DFT results

[GGA-PBEsol] Zr2RhP (Amm2): bulk modulus = 168 GPa
[MACE-MPA-0 (machine-learned potential)] Rb4ZnP2 (R-3m): bulk modulus = 15 GPa
[GGA-PBEsol] NiTaP2 (P6_3/mmc, no. 194): bulk modulus = 202 GPa
[PET-OMat-S (machine-learned potential)] Pd2RhAl (P4/mmm, no. 123): bulk modulus = 178 GPa
[MACE-MPA-0 (machine-learned potential)] RbK2Cu3AsP (R3m, no. 160): bulk modulus = 21 GPa
[GGA-PBEsol] ZrTa2Mo (P4/mmm, no. 123): bulk modulus = 171 GPa
[PET-OMAD-S (machine-learned potential)] ordered InP0.2As0.2Sb0.6 (Imm2, no. 44): bulk modulus = 48 GPa
[GGA-PBEsol] NaAgTe (P4/nmm, no. 129): bulk modulus = 33 GPa
[GGA-PBEsol] TiPtSi (F-43m, no. 216): bulk modulus = 180 GPa
[GGA-PBEsol] Cu3TiS2Te2 (Cmm2): bulk modulus = 36 GPa
[PET-OMAD-S (machine-learned potential)] NaSrP (F-43m): bulk modulus = 29 GPa
[GGA-PBEsol] K2PdSe2 (Cmc2_1, no. 36): bulk modulus = 30 GPa
[PBEsol+SOC] LaYHgZn (F-43m): bulk modulus = 63 GPa
[GGA-PBEsol] BaCdIn3 (I-4m2, no. 119): bulk modulus = 42 GPa
[PET-OMAD-S (machine-learned potential)] Ca4PTe2Cl (I4/mmm, no. 139): bulk modulus = 37 GPa
[GGA-PBEsol] LiTaOsSn (F-43m): bulk modulus = 191 GPa